DFT results

formula & space group & case & functional & WF [eV] \\
\hline
Fe2Pt3Al & C2/m & (100) surface & r2SCAN meta-GGA & 4.16 \\